DFT results

1. CuPt-ordered Ga0.5Al0.5As: r²SCAN highest mode slope 5.8 cm-1/GPa, highest mode Gruneisen parameter 1.17, least Gruneisen parameter of modes from 50 cm-1 -1.1, bulk modulus 74 GPa
2. Ca3NbO6 (space group R-3): r²SCAN volume 14.3 Å³/atom
3. Ba4PdP2 (space group I-42d), at 300 K: r2SCAN+rVV10 median free path (heat carriers) 25 nm, median speed (heat carriers) 1.6 km/s, median lifetime (heat carriers) 13 ps
4. CuNiGaF6 (space group P-31c): r2SCAN+U vibrational free energy (50 K) 50 meV/atom, vibrational free energy (100 K) 47 meV/atom, vibrational free energy (200 K) 34 meV/atom, vibrational free energy (298 K) 12 meV/atom, vibrational free energy (600 K) -94 meV/atom, vibrational free energy (1000 K) -292 meV/atom
5. Ca4SbAsO (space group I4mm): r²SCAN (remark: without LO-TO splitting) highest zone-center phonon frequency 378 cm-1
6. PdSO4 (palladium sulfate) (space group C2/c), p-type conduction: HSE06 with spin–orbit coupling (remark: The holes are so heavy that they may hop rather than move in bands, which the calculation assumes) highest power factor over relaxation time (300 K) 16 ×10¹⁰ W/(m K² s), highest power factor over relaxation time (600 K) 19 ×10¹⁰ W/(m K² s), highest power factor over relaxation time (900 K) 18 ×10¹⁰ W/(m K² s)
7. TlFe2S3 (space group P21/m): r²SCAN highest phonon frequency 409 cm-1, highest longitudinal phonon frequency at gamma 404 cm-1, mean phonon frequency 190 cm-1, Debye temperature of the mean phonon frequency 364 K, widest phonon gap 69 cm-1, zero point energy 35.3 meV/atom
8. NiBi2 (space group C2/m): PBEsol with spin–orbit coupling phonon energy below which half of the resistivity at 77 K lies 7.9 meV
9. ordered Mg0.4Hg0.2Zn0.4Se (space group I-4m2), negative charge carriers (e⁻): r2SCAN with spin–orbit coupling Seebeck coefficient at 300 K (doping 1e+18 per cm³) -259 μV/K, Seebeck coefficient at 300 K (doping 1e+19 per cm³) -98 μV/K, Seebeck coefficient at 300 K (doping 1e+20 per cm³) -25 μV/K
10. MgInGaSe4 (space group I-4), at 300 K: r2SCAN+rVV10 median free path (heat carriers) 78 nm, median speed (heat carriers) 1.9 km/s, median lifetime (heat carriers) 37 ps
11. SrMgB2O5 (space group P21/c), p-type conduction: r2SCAN with spin–orbit coupling (remark: The holes are so heavy that they may hop rather than move in bands, which the calculation assumes) Seebeck coefficient at 600 K (doping 1e+18 per cm³) 788 μV/K, Seebeck coefficient at 600 K (doping 1e+19 per cm³) 590 μV/K, Seebeck coefficient at 600 K (doping 1e+20 per cm³) 392 μV/K, Seebeck coefficient at 600 K (doping 1e+21 per cm³) 197 μV/K
12. BaTa2N4 (space group Cc), negative charge carriers (e⁻): HSE06 with spin–orbit coupling Seebeck coefficient at 600 K (doping 1e+18 per cm³) -737 μV/K, Seebeck coefficient at 600 K (doping 1e+19 per cm³) -538 μV/K, Seebeck coefficient at 600 K (doping 1e+20 per cm³) -342 μV/K, Seebeck coefficient at 600 K (doping 1e+21 per cm³) -158 μV/K
13. cubic cesium manganese chloride: r2SCAN+U+rVV10 and HSE06 static dielectric constant 9.0
14. tetragonal lithium indium oxide: r²SCAN vibrational free energy (50 K) 57 meV/atom, vibrational free energy (100 K) 56 meV/atom, vibrational free energy (200 K) 46 meV/atom, vibrational free energy (298 K) 28 meV/atom, vibrational free energy (600 K) -65 meV/atom, vibrational free energy (1000 K) -245 meV/atom
15. ordered Mg0.25Hg0.75Te (space group I-42m): r2SCAN+rVV10 and r2SCAN (remark: signs depend on the cell's orientation) piezoelectric strain coefficient (d14) 4.7 pC/N, piezoelectric strain coefficient (d36) 4.8 pC/N
16. AgCu2TaS4 (space group P-42m), at 300 K: r²SCAN cubic forces at classical thermal displacements percent of harmonic 19, four phonon percent of heat carrying phonons scattering 19, tunnelling percent of conductivity 2